First-principles data

CaLa2SnO6 (space group R3) by DFT-r2SCAN (remark: without LO-TO splitting) -> highest optical phonon frequency at Γ 639 cm-1